Computed values

- CrV2Te4 in Cm: r²SCAN computed energy band gap 0.0 eV
- Ta3VIr2 in Fmm2: HSE DOS within ~0.2 eV of E_F 0.627 states/eV per atom
- AuGaSe2 in R-3m: rev-vdW-DF2 lowest optical phonon frequency at Γ (imaginary shown as negative) 42.42 cm-1
- Nb4W5 in P-3m1: PET-OMAD-S (machine-learned potential) modulus of rigidity (Hill average) 75.48 GPa, E_Hill 203.5 GPa, C11 322.4 GPa, C12 174.1 GPa, C13 174.8 GPa, C33 320.4 GPa
- La2Pt3ZnSn4 in P-4m2, +3% biaxial (001) strain at constant perpendicular cell length: SevenNet-l3i5 (machine-learned potential) total energy per atom referenced to zero strain 21.91 meV per atom, average in-plane normal stress (+ tensile, − compressive) 4.706 GPa
- ZnInAsS in R3m, on the lattice of CdInAsS: PET-MAD-S 1.6 (machine-learned potential) C44 22.45 GPa, Poisson's ratio from the Hill-averaged bulk and shear moduli 0.242, longitudinal wave speed c_L in a polycrystal 3.911 km/s, polycrystalline shear wave velocity 2.281 km/s, Debye temperature (elastic) 251.0 K
- SrZrTeO6 in P312, pressurized to 6 GPa: r²SCAN E_onset (α = 10 μm⁻¹) 4.785 eV, 589 nm reflectivity 10.19 %, n(589 nm) 1.938, extinction coefficient at 589 nm 0.000, n(193 nm) 2.150, extinction coefficient at 193 nm 0.490
- Rh2NiCuAl4 in Amm2, pressurized to 5 GPa: HSE computed energy band gap 0.0 eV
- L12 TiPt3, [110] axis strained uniaxially by -2%: GGA-PBEsol total energy per atom referenced to zero strain 6.900 meV per atom, uniaxial tensile stress (negative in compression) -7.673 GPa
- CsKAs3 in Fmmm: GGA-PBEsol enthalpy of formation -0.4 eV/atom
- TaSn3Se8 in P2/m: r2SCAN+rVV10 V/N 26 Å^3/atom
- RaAgSH in P4/nmm: r²SCAN incompressibility 45 GPa
- Ge6SSe3Te2 in P3m1, +3% (0001) biaxial strain: GGA-PBEsol V/N 23 Å^3/atom
- LiBrF6 in R-3m: GGA-PBEsol CBM effective mass 2.62 m_e
- Ge4OF6 in R3: r2SCAN+rVV10 V/N 19 Å^3/atom
- Cs2MoI3Br3 in P-3m1: rev-vdW-DF2 net magnetization 0.2 Bohr magnetons per atom
- Co6In2SnSb in P-6m2: PET-OMat-S (machine-learned potential) incompressibility 121 GPa
- Sc4Ir3 in R-3m: SevenNet-0 (machine-learned potential) enthalpy of formation -0.9 eV/atom
- VSn3S7Te in P3m1: rev-vdW-DF2 V/N 23 Å^3/atom
- potassium hexafluoroplatinate in P-3m1: DFT-LDA (remark: doubtful) orientationally averaged effective hole mass (harmonic average) 3.872 m_e
- Hf3SnO2 in C2/m: GGA-PBEsol lowest optical phonon frequency at Γ (imaginary shown as negative) 82.93 cm-1
- LiBaAgHfS4 in P-42c: GGA-PBEsol V/N 23 Å^3/atom
- WTa2S4Se2 in P-6m2, -1.5% (0001) biaxial strain: HSE06+D3(BJ) computed energy band gap 0.0 eV
- Ag2HgSiS3Te in Cm, -1% (010) biaxial strain: HSE computed E_g^dir 1.434 eV, total energy per atom referenced to zero strain 1.475 meV per atom, average in-plane normal stress (+ tensile, − compressive) -0.892 GPa